Simulation summary

Task: estimate the HSE06 result for BaSrZn₂SiSn (P3m1).
Answer: electronic DOS in a window of about ±0.2 eV centered on the Fermi energy 0.194 states/eV per atom